Crystal	Space group	Case	Method	Remark	Net magnetic moment [μB/atom]
MnPbTeO6	P312	(11-20) surface, 5.1 Å film	DFT-PBEsol	not the ground state	0.33
NiTaO4	I41md	(110) surface, 7.0 Å film	N12-SX	-	0.17
CrFe2Pd8	C2/m	(100) surface, 13.2 Å film	r2SCAN+rVV10	not the ground state	1.15
Ga₄Mn₃	R3̄m, No. 166	(0001)-oriented surface, 19.5 Å thin film	DFT-r2SCAN	-	1.15